Calculated properties

r²SCAN+U run on GaIn2MnO6 (#1) finished: Curie Weiss temperature = 11 K
r²SCAN+rVV10 run on C8H16Cl2CuHg2N8 (#2) finished: Curie Weiss temperature = -0.63 K
r²SCAN run on ZrScSi (#189) (remark: With all its spins parallel, the crystal lies 15 meV per spin above this order in r2SCAN, which is far more than in the model. So its spins don't follow the model, and none of these values can be relied on) finished: Curie Weiss temperature = 482 K
r²SCAN+U+rVV10 run on TiPbKCl6 (#9) finished: Curie Weiss temperature = 0.41 K
r²SCAN run on manganese monoselenide (MnSe) (#129) finished: Curie Weiss temperature = -2130 K, slowest magnon speed = 6.5 km/s; vs experiment: MnSe (Fm-3m): Curie-Weiss temperature -360 K
r²SCAN run on Al3Fe4Mo (#123) (remark: With all its spins parallel, the crystal lies 65 meV per spin above this order in r2SCAN, which is far less than in the model. So its spins don't follow the model, and none of these values can be relied on) finished: Curie Weiss temperature = -735 K
r²SCAN run on AgNiPd2O6 (C2/m) finished: Curie Weiss temperature = -5.3 K
r²SCAN+U+rVV10 run on TiTl2NaBr6 (#2) finished: Curie Weiss temperature = -1.0 K
r²SCAN+U+rVV10 run on FeIrCl6 (P-31c) finished: Curie Weiss temperature = -21 K
r²SCAN run on Pt2PdRh (#123) finished: Curie Weiss temperature = 196 K
r²SCAN+U run on CoBiAgF6 (#163) finished: Curie Weiss temperature = -1.6 K
r²SCAN+rVV10 run on NiLuRbS3 (#11) finished: Curie Weiss temperature = 39 K